{"compound": "Er2(C2O4)(HPO3)2·4H2O", "space_group": "P-1", "method": "r2SCAN meta-GGA", "εs": 6.1}